Nb2WSi2 (P4/mbm), (100) surface, 13.1 Å film
functional: LDA
E$_{vac}$ − E$_F$: 4.65 eV

Ru$_6$TaTi$_5$ (Immm)
functional: r²SCAN
lattice parameter along the a axis: 4.361 Å
b lattice parameter: 6.163 Å
unit-cell parameter c: 13.07 Å

NbPd$_3$Zn$_2$ (P4/mmm), Ta$_{Nb}$ defect, 1/4 substitution
functional: GGA-PBEsol
near-Fermi-level density of states (DOS, window half-width ≈ 0.4 eV): 0.406 states/eV per atom

AgCuSe$_4$Y$_2$ (Pm)
functional: GGA-PBEsol
energy of mixing ΔE$_{mix}$ (reference states: YCuSe$_2$ and YAgSe$_2$, both in space group P3m1): 6.254 meV/atom

Ga$_4$In$_4$SeTe$_7$ (Pm), Ge$_{Ga}$ defect (site 2 of 4), 1/8 substitution
functional: HSE06+D3(BJ)
calculated gap between the highest occupied and lowest unoccupied levels: 0.000 eV

GeLi$_2$RaSe$_4$ (I-42m), V$_{Ra}^{0}$ defect, supercell of 32 atoms
functional: GGA-PBEsol
remark: doubtful: the moment doesn't fit the electron count, so bands are partly filled on this k-mesh
calculated largest spacing between adjacent energy levels near the Fermi level: 1.461 eV
calculated gap between the highest occupied and lowest unoccupied levels: 0.000 eV

LaCuZr2N4 (P21/m), Pb substituting for Cu, 1 in 4
functional: r²SCAN
remark: doubtful
substitutional energy: 4.21 eV

AlCu$_5$Ni$_2$Pt$_2$ (C2), (1 0 0)-oriented surface, slab thickness = 4.2 Å
functional: EAM (force field)
surface energy per unit area: 1.90 J/m²